Simulation summary

[PBEsol ΔSCF on r2SCAN geometries] orthorhombic Hf0.5Zr0.5O2 capacitor with TiN(111) electrodes, N atom (bonded to 4 Ti at 1.85 to 2.42 Å; 2.2 Å from the defect's centre; 0.4 Å into the electrode from the electrode's outer plane that the polarization points towards) at interstitial O (2.6 Å into the electrode from the electrode's outer plane that the polarization points towards) in a stack (remark: atoms' shifts narrowly missed their lab check; one small model of the interface; a lower structure may be missing; the stack's own moments are left out): defect-induced shift in the N 1s binding energy of the same atom = -1.08 eV, N 1s initial-state shift referenced to the same atom without the defect = -0.78 eV, N 1s ΔBE, final-state part (with defect minus without, same atom) = -0.30 eV
[PBEsol] polar Pca2₁ HfO2 containing Er on 6.25% of cation sites together with compensating O-site vacancies on 1.56% of O sites, (111) film at -2% biaxial strain, one quasi-random Hf30Er2O63 cell, uniform polarization reversal with the polar and spacer layers swapping roles (remark: not checked against measurements): polarization switching barrier = 56.2 meV per formula unit, end-point energy difference of the switching path (final minus initial) at fixed dopant arrangement = 17.5 meV per formula unit, Ps along c (ΔP/2) = 53.7 μC/cm2
[harmonic transition-state theory on optB88-vdW//rev-vdW-DF2] surface reaction H2(ads) → 2 H(ads) on Mo(110) with 2.3 preadsorbed EtCp ligands per nm², 1.75 nm² cell (remark: the same calculation in rev-vdW-DF2 missed its lab check on clean surfaces' barriers; an adsorbed state may be short-lived; it may split as it lands; the saddle has no imaginary mode on a rigid slab; the saddle is mainly another motion than the bond's breaking): log10 k_fwd (s⁻¹) at 200 °C = 12.8, log10 k_fwd (s⁻¹) at 300 °C = 12.8, log10 k_fwd (s⁻¹) at 400 °C = 12.8
[LAK on r2SCAN geometries] amorphous In-Ga mixed oxide with a molar In-to-Ga ratio of 1:2, Ga atom (bonded to 4 O; to 5 O without the defect; 2.58 Å from the defect) at an O vacancy (charge +2; the missing O was bonded to 1 In and 2 Ga; nearest metals In at 2.4 Å, Ga at 2.5 Å, Ga at 2.6 Å, Ga at 2.8 Å and Ga at 3.2 Å) (remark: such values missed their lab check; a learned potential made the glass; includes a lasting rearrangement of the glass; the sign means little, as η is near 1): C_Q(⁷¹Ga) = -25.0 MHz
[B3LYP-D4/C-PCM] wet-chemical oxidation of the Si-Ge bond in SiGe (Si(GeH3)3-GeH3 cluster) by F⁻-containing aqueous H2O2, 3 further explicit waters, etchant at 1 mol/L, its parts already together, multistep oxidation (remark: this method missed its lab check; ωB97M-V's barriers for Ge and SiGe are far above those from measured etch rates): free energy rise between the two structures that determine the ωB97M-V barrier (25 °C) = 109.6 kJ mol⁻¹
[r2SCAN+rVV10] HBr at the mono-Cl-terminated Ge(111) surface, one Cl per topmost Ge, coverage 0.80 per nm², intact (remark: not checked against measurements): adsorption energy E_ads (negative = exothermic) = -0.16 eV
[harmonic transition-state theory on optB88-vdW//rev-vdW-DF2] Ru(acac)2(CO)2* → Ru(acac)2(CO)* + CO* on H-modified Ru(10-15) (H coverage 8.9 nm⁻²), 1.69 nm² cell, acac: acetylacetonate (remark: the same calculation in rev-vdW-DF2 missed its lab check on clean surfaces' barriers; any barrier to entering the layer is left out; may be too fast, as any rise to the separated fragments isn't counted): log10 of the reactive sticking probability at 300 °C, assuming no blocking by the layer = 0.0
[HSE06] zincblende zinc(II) sulfide (F-43m, no. 216), substitutional Pb on the Zn site (Pb_{Zn}), in its lowest form at each charge (remark: not checked against measurements): shift of the defect formation energy on -1.5% hydrostatic volume change, q = +2, Fermi level pinned at the valence band maximum = 161 meV, shift of the defect formation energy on +1.5% hydrostatic volume change, q = +2, Fermi level pinned at the valence band maximum = -156 meV, formation energy at -2% (001) biaxial strain relative to the unstrained crystal, charge state +2, Fermi level at the valence band maximum = 285 meV, formation energy at +2% (001) biaxial strain relative to the unstrained crystal, charge state +2, Fermi level at the valence band maximum = 12 meV, ΔEf (q = +2, EF = E_VBM) at -1% strain under uniaxial stress along [110] = 128 meV, ΔEf (q = +2, EF = E_VBM) at +1% strain under uniaxial stress along [110] = 6 meV
[ωB97M-V//r2SCAN+rVV10] anatase TiO2(101) fluorinated to 10.3 F per nm², reaction TiH2* + F* + H2(g) → TiH3* + HF(g) at a top Ti atom (originally bonded to 4 O and 2 F), 1.16 nm² cell (remark: not checked against measurements; a state may be metastable): ΔE_uptake of the ligand = 2.95 eV
[HISS] α-aluminium oxide, H–Hf defect pair (H_{i}–Hf_{Al}), net spin 1 μB at charge -1 and 0 μB at charge -2, in a metastable form at charge -1 (remark: such values missed their lab check): optical ionization energy (vertical) for electron detrapping from charge -2 = 3.59 eV, vertical emission energy for radiative capture of a hole by the defect in charge state -2 = 5.85 eV
[r2SCAN+rVV10] GaN(000-1):H, reaction AlCH3(g) + H* → AlH(CH3)* (insertion in a surface bond) at a surface N atom, H on three top atoms in four, 1.05 nm² cell (remark: not checked against measurements): activation barrier relative to the adsorbed state = 0.89 eV, apparent activation energy (TS relative to the separated reactants) = -0.89 eV, activation energy of the reverse reaction = 2.13 eV
[r2SCAN on r2SCAN+rVV10 geometries] bare (0001) face of beta-Si3N4, intact adsorbed SiH3(NiPr2), coverage 0.67 per nm² (remark: the surface is metastable, as it has a lower form; at best metastable, as a reacted form is lower): change in vacuum level on adsorption (after minus before) = -1.47 eV
[HSE06] rhombohedral lanthanum aluminum oxide, vacancy–F defect pair (V_{La}–F_{O}), in its lowest form at each charge (remark: rough, as the host's stress is far from linear; not checked against measurements): relaxation volume ΔV_rel of the 0 charge state = 0.1 Å^3
[HSE06] rutile SnO2 (P42/mnm), Zn on Sn's site, charge -1, spin 1/2, about Cs symmetry, nucleus: Sn with 6 O at 1.99 to 2.16 Å, 2.16 Å from the atom with the most spin (remark: the isotropic part lacks core polarization): isotropic ¹¹⁹Sn hyperfine coupling constant A_iso = 115 MHz, anisotropic ¹¹⁹Sn hyperfine coupling constant b (A∥ = a + 2b) = 6.22 MHz
[ωB97M-V/SMD//B3LYP-D4] aqueous H2O2 etch step on an oxidized Ge nitride surface (cluster GeF3-NH2, Ge-N bond broken, O-O bond kept), 3 further explicit waters, etchant at 1 mol/L, associative path (remark: this method missed its lab check; in ωB97M-V/SMD it lies below a neighboring minimum, so is no barrier from that side): G_rel of the 3rd TS (H transfer, T = 25 °C, zero at separated reactants) = -0.6 kJ mol⁻¹
[ωB97M-V//ωB97X-D3(BJ)] gas-phase dissociation BMe3(thf)⁺ → BMe3⁺ + THF, thf: tetrahydrofuran (remark: not checked against measurements): dissociation energy at 0 K = 2.12 eV
[HSE06 on r2SCAN geometries] amorphous multicomponent oxide with In, Ga and Zn cations in a mole ratio of 1:2:1, O atom (bonded to 1 In, 1 Ga and 1 Zn at 1.86 to 2.14 Å), defect-free, quenched sample 5 (remark: such values missed their lab check; a learned potential made the glass): ¹⁷O quadrupole coupling C_Q (eQV_zz/h) = 2.76 MHz
[PW6B95-D3(BJ)//ωB97X-D3(BJ)] gas-phase reaction Ru(chd)(CO)2 + HOSiH2OSiH2OH → RuH(OSiH2OSiH2OH)(chd)(CO)2, second reactant: a molecular model of a pair of neighbouring silanols; surface modeled: silica; chd: 1,3-cyclohexadiene (remark: not checked against measurements; the new group bends back onto the metal, which a surface may not allow): ΔrH(298 K) = -58.9 kJ mol⁻¹
[PBEsol + non-self-consistent spin-orbit coupling on rescaled r2SCAN geometries] Al3Zr (zirconium trialuminide) (I4/mmm, no. 139), free-standing [100] NW (diameter 0.94 nm), D023 structure, 16 atoms per repeat, as Al12Zr4 (remark: its moments gain little, and may vanish with more k-points; run without spin, though it may be magnetic): Fermi-level DOS per atom = 1.22 states/(eV atom)
[r2SCAN] the (33-65) twin boundary in WC-type TaN (remark: not checked against measurements; a lower structure may exist): γGB = 3.365 J m-2, interface excess volume per area = 0.81 Å
[r2SCAN] aluminum-doped cubic ZnS (space group F-43m), 6.25% Zn-site substitution, 1.6×10²¹ cm⁻³, periodic array of neutral dopants, at the undoped r2SCAN lattice, no spin-orbit coupling (remark: the same calculation in HSE06 missed its lab check; the sampled k-points may miss some valleys): optical band gap widening (undoped host, same electron concentration, jellium background) = 1.297 eV, m*_opt (undoped host + jellium, same electron concentration) = 0.504 m_0, unscreened ħω_p (undoped host, same electron count, jellium background) = 2.09 eV
[harmonic transition-state theory on r2SCAN+rVV10//rev-vdW-DF2] cyclo[CCHCHCHCHCH]_ad → CHCHCHCHCCH_ad on the (111) surface of Cu (remark: the same calculation in rev-vdW-DF2 missed its lab check on barriers): log10 k_fwd (s⁻¹) at 200 °C = -10.7, log10 k_fwd (s⁻¹) at 300 °C = -6.6, log10 k_fwd (s⁻¹) at 400 °C = -3.7, log10(k_rev/s⁻¹) at 300 °C = 4.1
[HSE06] H_i defect in amorphous In-Ge oxide, cation ratio In:Ge = 5:1, mean over sites (remark: a learned potential made the glass; not checked against measurements; the RPA puts such levels lower in energy; some of its traps are shallow in r2SCAN, and may ionise in a larger cell): (1+/1-) defect level below the bottom of the conduction band = -0.95 eV, +1/-1 defect level depth below the conduction band edge (positive = below EC), after any hop to a lower-energy site in each charge state = -0.96 eV
[r2SCAN] BeSe (F-43m), in tension along [100], other stresses relaxed (remark: past the first instability in r2SCAN): Cauchy stress at 45% tensile strain = 36.2 GPa, Cauchy stress at 47.5% tensile strain = 36.5 GPa, Cauchy stress at 50% tensile strain = 36.7 GPa, Cauchy stress at 52.5% tensile strain = 36.6 GPa, Cauchy stress at 55% tensile strain = 36.4 GPa, Cauchy stress at 57.5% tensile strain = 35.9 GPa
[rev-vdW-DF2] Rh(CH2CHCH2)3* + H* → Rh(CH2CHCH2)2* + CH3CHCH2* step on the (111) surface of Rh (remark: this method missed its lab check; the barrier may be far too high, as the path may not begin at the reactant's lowest pose; only an estimate, as no saddle converged): activation energy relative to the separately adsorbed reactants = 0.85 eV
[harmonic transition-state theory on r2SCAN+rVV10//rev-vdW-DF2] the reaction AlH(CH3)2* → Al(CH3)2* + H* on Al/Cu-terminated η2-CuAl(001) (axes b < c < a) (remark: the same calculation in rev-vdW-DF2 missed its lab check on barriers): log10 k_fwd (s⁻¹) at 200 °C = 5.9, log10 k_fwd (s⁻¹) at 300 °C = 7.2, log10 k_fwd (s⁻¹) at 400 °C = 8.2, log10 of the reverse rate constant in s⁻¹ at 300 °C, per site at unit coverages = 10.1, log10 of the fraction of gas-phase collisions with the surface that lead to reaction at 300 °C = 0.0
[r2SCAN+rVV10] ZrO2, o-phase, Pbca, antipolar, clamped to the polar phase's (011) plane at -1% biaxial strain, in its own lowest orientation: effective coordination number of zirconium = 6.8, average length of bonds to Zr = 2.144 Å, effective coordination number of oxygen = 3.4, average length of bonds to O = 2.142 Å
[r2SCAN] V interstitial in a-Pd80Si20, relaxed from the largest voids, mean over sites (remark: a learned potential made the glass): QTAIM charge of V at the equilibrium position = 1.25 e, volume of the Bader basin of V at its resting site = 9.7 Å^3, magnetic moment of V at its equilibrium site = 1.60 μ_B, first-neighbour distance of the V atom at its local energy minimum = 2.44 Å
[r2SCAN molecular dynamics] initially adsorbate-free Al(111) slab with O added at an areal density of 7.3 nm⁻², recoil ejection of AlO from the surface, kick along the outward normal to the group AlO as a whole with ligands that it shared with its neighbours, which has 8 Al-Al, 1 Al-O and 2 O-Al bonds to the surface and whose Al lies 0.70 Å below the highest atom, 0.83 nm² cell at 0 K (remark: this method missed its lab check on differences between elements' cohesive energies; a weaker kick sends it skimming sideways, and might free it in the end; the threshold for a recoil of one of its atoms alone could be quite different): critical recoil energy for the Al to be ejected as Al2O = 11.4 eV
[optB88-vdW on rev-vdW-DF2 geometries] clean Ni(111) single-crystal surface, ordered monolayer of the carboxylic acid C3H6O2 (R-COOH → RCOO* + ½ H2, R = ethyl), 4.81 molecules per nm², 1 per cell (remark: not checked against measurements; uncertain by about 0.2 μB): adsorption-induced change in the spin magnetic moment of the ferromagnetic slab = 0.2 μB per molecule
[harmonic transition-state theory on rev-vdW-DF2] splitting of SiH3N(CH3)2* into N(CH3)2* and SiH3* on the silicon-terminated (10-12) face of TaSi2 already carrying 15.7 adsorbed fluorine atoms per square nanometer, 1.53 nm² cell (remark: this method missed its lab check on clean surfaces' barriers; the surface itself rearranges; the layer rearranges into a lower form than its reference; it may split as it lands; the layer has a lower arrangement that the search missed; the barrier may be too high, as the path starts above the reactants' lowest state; counts from the reactant's rearranged layer; the top may be too high, as its layer is in a higher form than the reactant's; the search may have missed a lower arrangement of the layer; may include a further rebuilding of the surface; only an estimate, as no saddle converged; may be too fast, as any rise to the separated fragments isn't counted): log10 k_fwd (s⁻¹) at 200 °C = -10.1, log10 k_fwd (s⁻¹) at 300 °C = -6.4, log10 k_fwd (s⁻¹) at 400 °C = -3.7
[HSE06 (partly with r2SCAN force constants) + T-matrix] 3C-SiC, Mn dopant on a C site, charge +2, 3 unpaired electrons, Mn relaxed off the site, like an interstitial beside a vacancy (remark: not checked against measurements; the defect's scattering is probably a little low; a charged defect's resonance can depend on the cell's size; leaves out scattering by the defect's spin or reorientation; from a small supercell, whose images affect the defect strongly): lowest phonon scattering resonance frequency (sharp or broad) from phase-shift analysis = 4.1 THz